Computed values

r2SCAN meta-GGA run on B2 RuAl (space group Pm-3m, no. 221), Li dopant on an Al site (remark: not checked against measurements) finished: V_rel = -1.5 Å3, slope of the defect formation energy versus biaxial strain in the (001) plane (tensile positive) = 22 meV/%, formation energy change per unit tensile strain under [100] uniaxial stress = 7 meV/%
r2SCAN meta-GGA run on Pt2Al3 (space group P-3m1), interstitial N finished: Ω_rel (supercell size: 180 sites) = 7.3 Å3, shortest defect–Al distance = 1.89 angstrom, Bader charge on the N point-defect atom = -2.21 e
r2SCAN meta-GGA run on wurtzite GaN, pair made of interstitial F and a F dopant on a N site, ground-state structure at each charge state q (remark: not checked against measurements) finished: relaxation volume in charge state +1 with the Fermi level at the valence band maximum = 13.2 Å3, relaxation volume ΔV_rel of the +1 charge state, Fermi energy at the conduction band edge = 18.9 Å3, dΔE_f/dε for (001) in-plane biaxial strain (positive in tension), q = +1, ε_F = 0 at the VBM = -301 meV/%, lowest slope of formation energy vs. tensile strain among defect orientations, uniaxial stress along [100], charge +1, Fermi level at the valence band maximum = -139 meV/%, formation energy change per unit tensile strain under [100] uniaxial stress, highest value over orientations, q = +1, E_F at the valence band maximum = -81 meV/%
r²SCAN (VASP) run on SiC (space group P63mc, no. 186), germanium substituting for carbon at a (0001) quadruple Shockley-type stacking fault, (4,4) in Zhdanov notation,, 4H polytype, Zhdanov symbol read towards the Si-terminated face, charge state q = 0 finished: relaxation volume at a bulk-like site far from the fault plane = 16.5 Å3